| crystal | symmetry | method | bulk modulus [GPa] |
|---|---|---|---|
| BaIn$_{2}$P$_{2}$ | R$\bar{3}$m | DFT (PBEsol) | 53 |